r2SCAN on HSE06 geometries gives a defect pair of Al-site Zr and N-site S in AlN (charge 0, spin 1, about C3v symmetry, nucleus: Al with 4 N at 1.87 to 1.96 Å, 2.76 Å from the atom with the most spin, mean of 3 alike) (remark: the isotropic part lacks core polarization) a ²⁷Al Fermi contact coupling A_iso of 2.16 MHz and a b(²⁷Al) = (A_∥ − A_iso)/2 of 0.60 MHz.